| compound | space group | theory | V/N [Å³ per atom] |
|---|---|---|---|
| CdZnS₂ (cadmium zinc sulfide) | #122 | r²SCAN | 22.3 |